{"formula": "MgZn5S5Te", "sg": "#156", "case": "neutral vacancy on the sulfur sublattice (site 1 of 5), 48-atom supercell, elemental reference states", "xc": "HSE", "remark": "doubtful: it includes the strain energy of another functional's geometry", "formation enthalpy [eV]": 4.1}
{"formula": "Pb5Se2Te3", "sg": "I4/mmm", "xc": "HSE", "computed band gap [eV]": 0.9}
{"formula": "orthorhombic BiCrO3", "case": "tin dopant on a bismuth site, site fraction 1/8", "xc": "GGA-PBEsol", "remark": "not the ground state", "net spin magnetization integrated over the cell [μ_B]": 23, "highest spin magnetic moment among all atomic sites [μ_B]": 2.438}
{"formula": "YTiGe", "sg": "I4/mmm", "case": "(100) surface, 8.0 Å film", "xc": "HSE", "magnetic moment per atom [μB/atom]": 0.7}
{"formula": "MnFeNiGa", "sg": "#216", "case": "aluminum dopant on a gallium site, site fraction 1/8", "xc": "r²SCAN", "D(E) averaged from about 0.4 eV below to about 0.4 eV above E_F [states/eV per atom]": 0.627, "spin polarization P close to the Fermi level [%]": 55.40, "net spin magnetization integrated over the cell [μ_B]": 32.81, "highest spin magnetic moment among all atomic sites [μ_B]": 3.244}
{"formula": "Y3AgAl3Ge2", "sg": "#189", "case": "(10-10) face, 18.1 Å thick film", "xc": "HSE", "computed band gap [eV]": 0.0}
{"formula": "CaMgAu2", "sg": "R-3m", "xc": "PET-OMAD-S (machine-learned potential)", "formation energy [eV/atom]": -0.6}
{"formula": "LaOs4As12", "sg": "#204", "xc": "r²SCAN", "D(E) averaged from about 0.4 eV below to about 0.4 eV above E_F [states/eV per atom]": 0.574}
{"formula": "rutile GeO2", "case": "lead dopant on a germanium site, 25% Pb substitution", "xc": "vdW-DF-C09", "computed energy gap between occupied and unoccupied states [eV]": 0.112}
{"formula": "VAu3", "sg": "#194", "case": "(0001) face, 4.6 Å thick film", "xc": "r²SCAN", "remark": "not the ground state", "work function φ [eV]": 4.8}
{"formula": "ordered Zr0.6Ti0.4S2", "sg": "#12", "xc": "r2SCAN+D3(BJ)", "formation energy [eV/atom]": -1.7}
{"formula": "TaNb5As2P4", "sg": "#8", "case": "neutral vacancy on the arsenic sublattice (site 1 of 2), 36-atom supercell", "xc": "r²SCAN", "D(E) averaged from about 0.4 eV below to about 0.4 eV above E_F [states/eV per atom]": 0.328}
{"formula": "TiNbCo4Al2", "sg": "P-4m2", "case": "Zr substituting for Nb, 1 in 4", "xc": "vdW-DF-cx", "remark": "doubtful: it includes the strain energy of another functional's geometry", "ΔE_sub [eV]": -0.5}
{"formula": "La2Pd3CuAl4", "sg": "#115", "xc": "vdW-DF-C09", "D(E) averaged from about 0.4 eV below to about 0.4 eV above E_F [states/eV per atom]": 0.725}
{"formula": "In7P3As4", "sg": "#44", "case": "neutral hydrogen at an interstitial site, 28-atom supercell", "xc": "MS-B86bl", "computed largest energy gap near the Fermi level [eV]": 0.240, "computed energy gap between occupied and unoccupied states [eV]": 0.000}
{"formula": "ordered Ga0.5Al2.5N2P", "sg": "#8", "case": "sulfur dopant on a phosphorus site (site 2 of 2), site fraction 1/8", "xc": "AM05", "computed largest energy gap near the Fermi level [eV]": 0.393, "computed energy gap between occupied and unoccupied states [eV]": 0.000}
{"formula": "SrAu2Sn2", "sg": "P4/nmm", "xc": "GGA-PBEsol", "formation energy [eV/atom]": -0.6}
{"formula": "ordered Hg0.25Zn0.75Te", "sg": "#8", "case": "(010) face, 6.5 Å thick film", "xc": "HSE", "computed band gap [eV]": 2.2}
{"formula": "MgYPt2Si2", "sg": "#164", "xc": "MACE-MPA-0 (machine-learned potential)", "compression modulus [GPa]": 108}
{"formula": "ScTiRu6B", "sg": "#216", "xc": "r²SCAN", "volume [Å3/atom]": 14}
{"formula": "Ru4IrNiAl6", "sg": "#99", "xc": "optPBE-vdW", "D(E) averaged from about 0.4 eV below to about 0.4 eV above E_F [states/eV per atom]": 0.531}
{"formula": "Ti3Ir", "sg": "#225", "case": "neutral vacancy on the titanium sublattice (next to 8 Ti), in the iridium-rich limit, using a cell of 32 atoms", "xc": "GGA-PBEsol", "formation enthalpy [eV]": 0.1}
{"formula": "Sc8RuCu2", "sg": "#12", "xc": "PET-OMAD-S (machine-learned potential)", "formation energy [eV/atom]": -0.3}
{"formula": "YRhAu2", "sg": "I-4m2", "case": "neutral Rh-on-Au antisite (site 2 of 2), 32-atom cell", "xc": "r2SCAN+D3(BJ)", "D(E) averaged from about 0.4 eV below to about 0.4 eV above E_F [states/eV per atom]": 0.503}
{"formula": "CoNi2", "sg": "#141", "case": "(001) face, 20.7 Å thick film", "xc": "r²SCAN", "magnetic moment per atom [μB/atom]": 1.2}
{"formula": "InGa7N7As", "sg": "#6", "case": "neutral vacancy on the nitrogen sublattice (site 6 of 7), 32-atom supercell, elemental reference states", "xc": "SevenNet-0 (machine-learned potential)", "remark": "doubtful: it relaxed to a cell whose proportions differ from the given one's by over 8%", "formation enthalpy [eV]": 0.7}
{"formula": "Ba2SrCa", "sg": "F-43m", "case": "Sc substituting for Ca, 1 in 8", "xc": "r2SCAN+SOC", "ΔE_sub [eV]": 1.1}
{"formula": "ordered In0.5Ga0.5Sb", "sg": "#123", "xc": "r²SCAN", "computed band gap [eV]": 0.0, "experiment": "In0.5Ga0.5Sb (alloy, F-43m): band gap 0.43 eV"}
{"formula": "Ag2ZnGeS4", "sg": "#31", "case": "(110) face, 10.2 Å thick film", "xc": "HSE03", "computed band gap [eV]": 2.4, "experiment": "bulk Ag2ZnGeS4 (tetragonal, I-42m): band gap 2.5 eV"}
{"formula": "BaLa2Co", "sg": "#164", "xc": "MACE-MPA-0 (machine-learned potential)", "C44 [GPa]": 3.67, "polycrystalline Poisson's ratio ν (Hill average)": 0.396, "longitudinal wave speed c_L in a polycrystal [km s⁻¹]": 2.225, "aggregate shear-wave velocity V_S [km s⁻¹]": 0.925, "Debye characteristic temperature from elastic data [K]": 93.64}
{"formula": "Ti2Ir3Pt3", "sg": "Pmmm", "case": "neutral Ir-on-Pt antisite (next to 6 Ir, 2 Pt and 4 Ti), 32-atom cell, from the pure elements", "xc": "PET-OMat-S (machine-learned potential)", "formation enthalpy [eV]": 0.1}
{"formula": "Fe4Pt", "sg": "#87", "xc": "r2SCAN+rVV10", "D(E) averaged from about 0.4 eV below to about 0.4 eV above E_F [states/eV per atom]": 0.524, "spin polarization P close to the Fermi level [%]": -51.29, "highest spin magnetic moment among all atomic sites [μ_B]": 2.972}